{"compound": "CsRbY2Se4", "space_group": "P-6m2", "system": "(11-20) surface, 6.3 Å film", "method": "DFT-r2SCAN", "EA [eV]": 2.21}
{"compound": "SrTcO3(100) surface", "space_group": "C2/m, monoclinic", "system": "film 18.2 angstroms in thickness", "method": "BLYP", "EA [eV]": 2.89}
{"compound": "Sb2SeTe2", "space_group": "P21/m", "system": "sheet, 2 layers", "method": "HSE06+D3", "EA [eV]": 4.32}
{"compound": "CaCoF4", "space_group": "I41/a", "system": "(001) surface, 10.9 Å film", "method": "DFT-r2SCAN", "EA [eV]": 3.59}
{"compound": "scheelite-type CsTcO4", "space_group": "I41/a", "system": "(001) surface, 10.4 Å film", "method": "DFT-HSE06", "EA [eV]": 3.19}
{"compound": "SiSe", "space_group": "Cmc21", "system": "sheet, 1 layer", "method": "MVS", "EA [eV]": 4.19}
{"compound": "GeO", "space_group": "Pmn21", "system": "sheet, 1 layer", "method": "r2SCAN+rVV10", "EA [eV]": 2.92}
{"compound": "Sr2SbBr(101) surface", "space_group": "I4_1/amd, tetragonal", "system": "film 11.6 angstroms in thickness", "method": "HISS+SOC", "EA [eV]": 1.49}
{"compound": "GeSi2(110) surface", "space_group": "I4_1/amd, tetragonal", "system": "slab thickness 8.3 Å, H-passivated", "method": "WC", "EA [eV]": 3.60}
{"compound": "FeF2 (ferrous fluoride)", "space_group": "C2/m, monoclinic", "system": "(110)-oriented surface, film 6.5 angstroms in thickness", "method": "WC", "remark": "not the ground state", "EA [eV]": 4.33}
{"compound": "Sr2YTaO6 (strontium yttrium tantalate)", "space_group": "P2_1/c, monoclinic", "system": "(010)-oriented surface, film 5.9 angstroms in thickness", "method": "DFT-HSE06", "EA [eV]": 1.49}
{"compound": "KBiS2 (potassium bismuth sulfide)", "space_group": "P-3m1, trigonal", "system": "(10-10)-oriented surface, film 7.0 angstroms in thickness", "method": "DFT-r2SCAN", "EA [eV]": 3.36}
{"compound": "NaICl2(11-20) surface", "space_group": "P6_3/mmc, hexagonal", "system": "film 10.9 angstroms in thickness", "method": "DFT-r2SCAN", "EA [eV]": 4.26}
{"compound": "Rb2Cd2OSe2", "space_group": "C2/m", "system": "(010) surface, 8.5 Å film", "method": "DFT-HSE06", "EA [eV]": 2.60}
{"compound": "YHOS(010) surface", "space_group": "P2_1/m, monoclinic", "system": "film 7.7 angstroms in thickness", "method": "SCAN+rVV10", "EA [eV]": 1.97}
{"compound": "CdSn4Te5(100) surface", "space_group": "I4, tetragonal", "system": "film 9.8 angstroms in thickness", "method": "HISS", "remark": "doubtful: this k-mesh is coarse for a metal", "EA [eV]": 3.93}
{"compound": "CuIn2AsTe2", "space_group": "I-4m2", "system": "(100) surface, 8.7 Å film", "method": "DFT-HSE06", "EA [eV]": 3.97}
{"compound": "InGaAlAs3", "space_group": "P3m1", "system": "(11-20) surface, 4.1 Å film", "method": "PBEsol+D3(BJ)", "EA [eV]": 3.51}
{"compound": "Mg2Zn3S5(100) surface", "space_group": "I-4m2, tetragonal", "system": "film 7.7 angstroms in thickness", "method": "rVV10", "EA [eV]": 3.77}
{"compound": "CdGaSbTe(11-20) surface", "space_group": "R3m, rhombohedral", "system": "film 4.4 angstroms in thickness", "method": "DFT-HSE06", "EA [eV]": 3.34}
{"compound": "TbSeO3Cl(010) surface", "space_group": "Pnma, orthorhombic", "system": "film 7.0 angstroms in thickness", "method": "DFT-HSE06", "EA [eV]": 2.30}
{"compound": "Ga2Al2PSb3(010) surface", "space_group": "Cm, monoclinic", "system": "film 6.3 angstroms in thickness", "method": "DFT-HSE06", "EA [eV]": 4.71}
{"compound": "In3N2P(100) surface", "space_group": "Imm2, orthorhombic", "system": "film 3.7 angstroms in thickness", "method": "DFT-r2SCAN", "EA [eV]": 3.82}
{"compound": "Hg3STe2(100) surface", "space_group": "Cmc2_1, orthorhombic", "system": "film 13.4 angstroms in thickness", "method": "DFT-HSE06", "EA [eV]": 4.42}